Computed values

LAK on r²SCAN geometries gives a Ga atom (bonded to 4 O; 2.89 Å from the defect) at an O vacancy (charge +2; the missing O was bonded to 1 In, 1 Ga and 2 Zn; nearest metals Zn at 2.3 Å, In at 2.7 Å, Zn at 2.7 Å, Ga at 2.9 Å and Ga at 3.3 Å) in a-In–Ga–Zn–O with cation ratio In:Ga:Zn = 3:1:2 (remark: such values missed their lab check; a learned potential made the glass) a ⁷¹Ga C_Q of 19.2 MHz.